Simulation summary

formula, symmetry, case, theory, remark, substitution energy [eV]
Ag2In, #189, "aluminum on the indium site (site 1 of 2), 1 in 9", HSE06, -, -0.01
gamma-Nb4N3, -, "lithium on the niobium site (5-fold site), 1 in 20", PET-OMAD-S (machine-learned potential), -, 0.04
L12 Pd3Sn, Pm-3m, "Ir substituting for Pd, 1 in 24", r²SCAN, -, 1.20
MgPb4S2Se3, Cm, "Bi substituting for Pb (site 4 of 4), 1 in 12", PET-OMAD-S (machine-learned potential), -, 0.55
CuAuO2, #98, "germanium on the gold site, 1 in 8", PET-MAD-S 1.6 (machine-learned potential), -, -4.25
Zr2NbSe6, -, "iodine on the selenium site (next to 1 Nb and 2 Zr) in a sheet, 1 in 18", r2SCAN+D3(BJ)-ATM, "doubtful: the cells may differ in a second way, such as a distortion that only some of them made, so their differences needn't come from the stated change", 0.20
Ta3Al, Pm-3n, "Nb substituting for Ta, 1 in 24", SCAN+rVV10, doubtful: it includes the strain energy of another functional's geometry, -0.10
In3Ga2P2As3, #8, "germanium on the phosphorus site (next to 2 Ga and 2 In), 1 in 6", HSE06, doubtful: it includes the strain energy of another functional's geometry, 1.67
orthorhombic SrCuO2, -, "nitrogen on the oxygen site (3-fold site), 1 in 16", HSE06, doubtful: it includes the strain energy of another functional's geometry, 3.47
In2S, #166, "thallium on the indium site (3-fold site), 1 in 16", optB88-vdW, doubtful: it includes the strain energy of another functional's geometry, 0.02
Mn6FeCo, #123, "ruthenium on the cobalt site, 1 in 4", PBEsol, doubtful, 0.47
RaAs3, #12, "potassium on the radium site, 1 in 8", HSE06, doubtful: it includes the strain energy of another functional's geometry, 1.53
skippenite (Bi2Se2Te), -, "sulfur on the selenium site, 1 in 14", r2SCAN+D3(BJ), -, -0.01
VMo3Ge5Si3, Pm, "Sb substituting for Ge (site 1 of 5), 1 in 10", PBEsol, -, 0.46
CaScNi2Al4, #38, "sodium on the calcium site, 1 in 4", r2SCAN+rVV10, -, 1.28
Ti2CN, #156, "manganese on the titanium site (site 6 of 6), 1 in 24", PBEsol, -, 3.61
1T-TiS2, -, "cadmium on the titanium site, 1 in 9", r2SCAN+D3(BJ), -, 5.27
Rh2Pt, P-3m1, "Ir substituting for Pt, 1 in 9", MACE-MPA-0 (machine-learned potential), -, 0.11
In3Al2As5, #119, "silicon on the indium site (site 2 of 2), 1 in 9", PBEsol+D3, doubtful: it includes the strain energy of another functional's geometry, 1.13
Hf4Co7Ge6, #229, "vanadium on the cobalt site (6-fold site), 1 in 14", r²SCAN, -, 0.03
Na2PbCdCl6, #146, "silver on the sodium site (site 1 of 2), 1 in 8", PBEsol, -, 2.88
rhombohedral double perovskite Ba2BiTaO6, -, "ruthenium on the tantalum site, 1 in 4", HSE06, doubtful: it includes the strain energy of another functional's geometry, 7.30
YNbNi2Sn2, R3m, "Ca substituting for Y, 1 in 4", LDA, doubtful: it includes the strain energy of another functional's geometry, 1.16
Ge2Si3, I-4m2, "Sn substituting for Si (site 2 of 3), 1 in 18", r2SCAN+rVV10, doubtful: it includes the strain energy of another functional's geometry, 0.48
TaW2MoP4, P-6m2, "Cl substituting for P (next to 3 Ta and 3 W), 1 in 16", r2SCAN+SOC, doubtful: it includes the strain energy of another functional's geometry, 3.12
Zr3Zn3N, #227, "vanadium on the zirconium site, 1 in 12", r2SCAN-L, doubtful: it includes the strain energy of another functional's geometry, 1.05
beta-Al2TiO5, #63, "selenium on the oxygen site (next to 2 Al and 1 Ti), 1 in 30", LDA, doubtful: it includes the strain energy of another functional's geometry, 6.61
GeBiTe3, #2, "arsenic on the germanium site, 1 in 6", PBEsol, -, 0.12
wolframite-type ScTaO4, #13, "gallium on the tantalum site, 1 in 4", HSE06, -, 8.91
Ti4Mo3Al9, #123, "vanadium on the titanium site (site 2 of 3), 1 in 8", PBEsol, -, 0.45
Hf2TaNb3N6, P3m1, "Ti substituting for Hf (site 1 of 2), 1 in 8", PET-OMat-S (machine-learned potential), -, 0.00
MgV2O4, I41/amd, "Zn substituting for V, 1 in 8", r²SCAN, doubtful: the reference from which the result counts may be unsound, 2.20